Q: What does r²SCAN+rVV10 give for RbCuCdS2 (space group Cmme)?
A: The energy above hull (E$_{hull}$) is 15 meV/atom, the cohesive energy is 3.34 eV atom⁻¹ and the mass density is 4.38 g cm⁻³.

Q: What does r²SCAN+U give for monoclinic V$_4$BaO$_8$ (space group No. 12)?
A: The electron DOS effective mass is 6.5 m_e, the conduction band effective density of states N$_c$ at 300 K is 4.2e+20 cm⁻³, the energy separation to the next conduction band of the same spin is 0.15 eV, the energy distance to the bottom of the conduction band of opposite spin is 0.72 eV, the effective mass of a hole (m*$_h$) is 2.0 m_e and the hole DOS effective mass is 2.0 m_e.

Q: What does DFT (r2SCAN) give for L12-ordered IrMn$_3$?
A: The elastic shear modulus is 94.0 GPa, the E is 231 GPa, the Poisson's ratio is 0.23, the mass density is 10.7 g cm⁻³, the bulk modulus is 144 GPa and the Ranganathan–Ostoja-Starzewski anisotropy index is 0.90.
Experimentally, it has a density of 11070 kg/m³, or 11.07 g/cm³ (L12 (AuCu3 type)).

Task: estimate the DFT (r2SCAN) result for tetragonal In$_3$AuPt$_{12}$ (space group No. 123).
Answer: imaginary dielectric function ε$_2$ (interband only) at 3 eV 13 and imaginary dielectric function ε$_2$ (interband only) at 5 eV 5.9

Q: What does DFT (r2SCAN) give for tetragonal RhRuLaSi$_2$ (space group No. 119)?
A: The real part ε$_1$ of the complex permittivity for 633 nm light is 3.6 and the imaginary part of the relative permittivity at 633 nm is 17.

Q: What does DFT (r2SCAN) give for orthorhombic potassium pentafluorotellurate(IV) (KTeF$_5$) (space group No. 57)?
A: The B/G ratio is 1.70, the longitudinal speed of sound is 2.77 km s⁻¹, the transverse speed of sound is 1.59 km s⁻¹, the v$_m$ is 1.77 km s⁻¹, the T$_{Debye}$ is 203 K and the lower limit of lattice thermal conductivity is 0.50 W/(m·K).

Task: estimate the DFT (r2SCAN) result for rhombohedral Cr$_6$CN$_3$ (space group No. 146).
Answer: calculated band-gap energy 0.0 eV

Q: What does r²SCAN shifted to the HSE06 gap give for tetragonal GdRbF$_4$ (space group No. 123)?
A: The threshold energy for direct absorption of 1 per micrometer is 8.82 eV, the calculated E$_{onset}$ − E$_g$ is 0.64 eV, the threshold energy for direct absorption of 10 per micrometer is 9.20 eV, the optical absorption coefficient for vertical transitions at a wavelength of 589 nm is 0.00 per μm and the photovoltaic efficiency limit of a 0.5 μm film from direct optical transitions is 0.0 %.

Q: What does r²SCAN+rVV10 give for orthorhombic La$_5$Ge$_2$Te$_2$ (space group No. 64)?
A: The N(E$_F$) is 0.82 per eV per atom.

Task: estimate the DFT (r2SCAN) result for cubic ReHoBa$_2$O$_6$ (space group No. 225).
Answer: B/G ratio 2.26, longitudinal speed of sound 5.54 km s⁻¹, transverse speed of sound 2.92 km s⁻¹, v$_m$ 3.27 km s⁻¹, T$_{Debye}$ 398 K and lower limit of lattice thermal conductivity 1.1 W/(m·K)

Task: estimate the r²SCAN+rVV10 shifted to the HSE06 gap result for monoclinic Bi$_2$BaO$_4$ (space group No. 12).
Answer: n(0) 2.17, high-frequency relative permittivity 4.69, RI at 589 nm 2.25, zero-frequency electronic birefringence Δn(0) 0.098, birefringence (λ = 589 nm) 0.124 and V-number 18

Task: estimate the DFT (r2SCAN) result for Co5Ge7 (space group I4mm).
Answer: mean imaginary part of the interband dielectric function from 800 to 2500 nm 29